Within HSE06, interstitial H in amorphous InGaZnO4 of low density (5.24 g/cm³) (mean over sites) (remark: a learned potential made the glass; not checked against measurements; in r2SCAN it would probably ionise first at some sites) is found to have a lowest single-hop barrier (charge -1, H moves among the metals) of 0.72 eV.